DFT results

- LaCuGa (P31m), neutral vacancy on the gallium sublattice, 27-atom supercell, referenced to the pure elements: PBEsol defect formation energy 2.1 eV
- Si8C7Ge (Pmm2), neutral Si vacancy (site 4 of 6), 32-atom cell, from the pure elements: r2SCAN+D3(BJ) defect formation energy 6.0 eV